Calculations on trigonal Zr2CN4 (P-3m1, trigonal) with DFT-LDA yield a lowest optical phonon at the zone centre (negative if imaginary) of 151.2 cm⁻¹. With DFT (PBEsol), we obtain for YZrIn (I4mm) a lowest optical phonon at the zone centre (negative if imaginary) of 119.0 cm⁻¹, a resistivity from phonons at 300 K (in the basal plane) of 34.01 μΩ cm, a resistivity from phonons at 300 K (along c) of 70.42 μΩ cm, an electron-phonon coupling constant λ of 0.472 and an electrons' mean free path at 300 K of 4.145 nm. Calculations on rhombohedral RhNiF6 (R-3, rhombohedral) with HSE06 hybrid DFT yield a computed band gap of 2.0 eV. Calculations on monoclinic VP2 (C2/m, monoclinic) (ε_[001] = +1.6%, uniaxial) with r²SCAN+D3(BJ) yield a volume of 13 Å³/atom. Calculations on trigonal Al3NiRu2 (P-3m1, trigonal) (P = 2.5 GPa) with r2SCAN meta-GGA yield a density of states within about 0.2 eV of the Fermi level of 0.214 states/eV per atom. With r²SCAN+D3(BJ), we obtain for orthorhombic Mo2ReNbSe8 (Pmm2, orthorhombic) an energy of formation of -0.7 eV/atom. With HSE06 hybrid DFT, we obtain for orthorhombic Ir2SrBaGe6 (Amm2, orthorhombic) a density of states within about 0.4 eV of the Fermi level of 0.318 states/eV per atom, a shear modulus (Hill average) of 49.20 GPa, a Young's modulus (Hill average) of 125.5 GPa, a highest zone-centre vibration of the computed cell of 244.2 cm⁻¹, a Poisson's ratio (Hill average) of 0.276 and a longitudinal speed of sound in a polycrystal of 4.346 km/s. Calculations on LaCuBi2 (P4/nmm) with r²SCAN+SOC yield an energy of formation of -0.6 eV/atom. Calculations on cubic GaLiRb2F6 (Fm-3m, cubic) with rev-vdW-DF2 yield an energy of formation of -2.9 eV/atom. Calculations on orthorhombic SnZrO4 (Cmmm, orthorhombic) with r2SCAN meta-GGA yield an energy of formation of -2.8 eV/atom. Calculations on tetragonal YAg5 (P4/mmm, tetragonal) with BEEF-vdW yield an energy of formation of -0.1 eV/atom. Experimentally, CdF2 (Fm-3m) has a formation enthalpy of -690 kJ/mol (298 K). Calculations on cotunnite-type CdF2 with r²SCAN+SOC yield an energy of formation of -2.5 eV/atom. Calculations on cubic VAg3Te4 (P-43m, cubic) with DFT-LDA (remark: without LO-TO splitting) yield a top optical phonon of 259 cm-1. Calculations on orthorhombic Ni5Mo (Cmmm, orthorhombic) with HSE06 hybrid DFT yield a volume of 11 Å³/atom. With DFT (PBEsol), we obtain for rhombohedral MgGeN2 (R3m, rhombohedral) (ε_[0001] = -0.5%, uniaxial) an energy relative to the unstrained cell of 0.276 meV/atom and a uniaxial stress, positive in tension of -1.405 GPa. Calculations on Cr2S3Se (P3m1) (at 2 GPa) with r²SCAN+D3(BJ) yield a volume of 16 Å³/atom.